| Formula | Symmetry | System | Method | Remark | Directional harmonic mean hole mass ⟨1/mh*⟩⁻¹ [m₀] |
|---|---|---|---|---|---|
| Cs3KBrICl2 | P4/mmm | - | GLLB-SC | doubtful | 1.094 |
| Hg6CdCaS8 | P-42m | pressure: 2 GPa | GLLB-SC | - | 0.284 |
| tetragonal perovskite MnCaO3 | - | - | GGA-PBE | doubtful | 2.781 |
| CsRbCd2F6 | Fm-3m | +1% uniaxial strain along [111] | RPBE | doubtful | 1.014 |